Simulation summary

Formula; Symmetry; Theory; E_form [eV per atom]
Li₃IBr₂; Imm2; r²SCAN+rVV10; -1.6
Fe₅As; Cmmm; r²SCAN; 0.0